First-principles data

[PBEsol] Mo3Si (Pm-3n), randomly placed Si vacancies, 3.1 per 100 lattice sites, or 12% of the Si sites: minimum interatomic distance r_min for Si-Si pairs = 4.12 angstrom, smallest separation between any silicon atom and its nearest molybdenum neighbour = 2.68 angstrom, minimum interatomic distance r_min for Mo-Mo pairs = 2.33 angstrom
[PBEsol] TaN (P-6m2), randomly placed Si atoms on Ta sites, 5.9 per 100 lattice sites, or 12% of the Ta sites: minimum interatomic distance r_min for Si-Si pairs = 2.15 angstrom, smallest separation between any silicon atom and its nearest tantalum neighbour = 2.40 angstrom, smallest separation between any silicon atom and its nearest nitrogen neighbour = 1.75 angstrom, minimum interatomic distance r_min for Ta-Ta pairs = 2.78 angstrom, smallest separation between any tantalum atom and its nearest nitrogen neighbour = 2.04 angstrom, minimum interatomic distance r_min for N-N pairs = 2.44 angstrom
[PBEsol] orthorhombic TiSi (Pnma, No. 62), anti-site disordering, long-range order parameter 0.90, where 1 is ordered and 0 random: minimum interatomic distance r_min for Si-Si pairs = 2.27 angstrom, smallest separation between any silicon atom and its nearest titanium neighbour = 2.40 angstrom, minimum interatomic distance r_min for Ti-Ti pairs = 2.42 angstrom
[PBEsol] cubic Cu (Fm-3m, No. 225), randomly distributed substitutional Si on Cu sites, 5.8 per 100 lattice sites: minimum interatomic distance r_min for Si-Si pairs = 2.66 angstrom, smallest separation between any silicon atom and its nearest copper neighbour = 2.43 angstrom, minimum interatomic distance r_min for Cu-Cu pairs = 2.46 angstrom